Simulation summary

Compound, Space group, Case, Method, Remark, Result
Na₂Pt₃In, "R3̄m, #166", -, r2SCAN, -, volume per atom 18.9 Å^3/atom
RbIr2Sb2, I4/mmm, interstitial N, r2SCAN+rVV10, -, binding energy E_b of one inserted N atom -1.32 eV; volume change on inserting one N atom -3.7 Å^3; total magnetic moment of the cell with one extra N atom relative to the pristine cell 0.00 Bohr magnetons
LiAuAl, P-6m2, -, r2SCAN, -, theoretical band gap E_g 0.00 eV
HfZr4O, C2/c, (11-3) surface, r2SCAN+rVV10, -, E_vac − E_F 3.43 eV
YZrSb, "I4/mmm, #139", (001) face, r2SCAN, -, specific surface energy 0.88 J m-2
TaNi2Ru, P4/mmm, -, r2SCAN, the magnetic order is undecided, largest local moment 0.27 Bohr magnetons; volume magnetization μ_0M 0.12 T; absolute value of the spin polarization at E_F 55 %; ferromagnetic stabilization energy relative to the lowest competing magnetic order 4 meV per magnetic atom
FeAs₂O₆, "P3̄1m, #162", -, r2SCAN, -, shear modulus of elasticity 70 GPa; modulus of elasticity 183 GPa
Mg₄Ti₂C, "P3̄m1, #164", spin-unpolarized, r2SCAN, -, mass per unit volume 2.67 g/cm³; cohesion energy 3.73 eV atom⁻¹; DOS at the Fermi level 0.429 per eV per atom